tantalum disilicide (TaSi₂) (P6₂22), Y impurity, rich limits set by the pure elements or spontaneous vacancies, ignoring other compounds / RPBE on r2SCAN geometries (remark: the same calculation in r2SCAN missed its lab check; this route is in doubt) / equilibrium activation energy of diffusion by Ta vacancies, from its most stable site (Ta-rich): 8.26 eV / equilibrium activation energy of diffusion by Ta vacancies, from its most stable site (Si-rich): 6.93 eV
corundum (aluminum oxide), complex of a carbon-for-oxygen substitution and a germanium-for-aluminum substitution, charge +1, spin 1, about C1 symmetry, nucleus: C with 1 Ge at 1.86 Å and 3 Al at 1.98 to 2.19 Å, part of the defect and with the most spin / r2SCAN on HSE06 geometries / net spin on the atom (in its Voronoi cell): 1.432 electrons